Simulation summary

Within r2SCAN+rVV10 with HSE06 band edges, an I-on-Se substitution in cristobalite-like GeSe2 in I-42d (remark: this method missed its lab check on levels) is found to have a zero-phonon line for hole capture in charge state -1 of 1.31 eV, a structural relaxation energy after a defect of charge -1 captures a hole of 0.39 eV and an emission linewidth at 300 K for hole capture by the -1 charge state of 0.34 eV.